Computed values

Q: What does DFT (PBE) give for the Li₂MnCoAs₂ (001) surface (P-4m2, tetragonal) (6.2 Å slab) (remark: doubtful)?
A: The work function is 2.94 eV.

Task: estimate the DFT (PBE) result for the NiCuIn (11-20) surface (P3m1, trigonal) (8.7 Å slab).
Answer: work function 4.38 eV